First-principles data

r2SCAN+U run on SnTiCrO6 in P42nm finished: magnetic moment at the Cr site = 1.77 Bohr magnetons
r2SCAN+rVV10 run on HfSrK2Te4 in P2/m finished: Bader partial charge averaged over K sites = 0.79 e, Bader partial charge averaged over Sr sites = 1.44 e, Bader partial charge averaged over Hf sites = 1.92 e, Bader partial charge averaged over Te sites = -1.24 e
r2SCAN+rVV10 run on ordered CaTe0.5Se0.5 in R-3m finished: minimum calcium–selenium bond distance d_min = 3.00 angstrom, minimum calcium–tellurium bond distance d_min = 3.13 angstrom
r²SCAN run on In8Ga2Bi in C2/m finished: formation energy per atom = 0.1 eV atom⁻¹